r²SCAN with HSE06 band edges gives Ge on Mg's site in Mg6GeO8 (Fm-3m) (in the growth that favours it most) (remark: further charges may be stable) a formation energy with Fermi level at valence band top (charge +2) of -4.96 eV, a formation energy with Fermi level at valence band top (charge +1) of -0.64 eV and a formation energy with Fermi level at valence band top (charge 0) of 3.16 eV.

r²SCAN with HSE06 band edges gives Mg on Ge's site in Mg2GeSe4 (Pnma) (in the growth that favours it most) (remark: further charges may be stable) a formation energy with Fermi level at valence band top (charge +2) of 0.96 eV, a formation energy with Fermi level at valence band top (charge +1) of 1.94 eV, a formation energy with Fermi level at valence band top (charge 0) of 2.33 eV, a formation energy with Fermi level at valence band top (charge -1) of 2.99 eV and a formation energy with Fermi level at valence band top (charge -2) of 3.96 eV.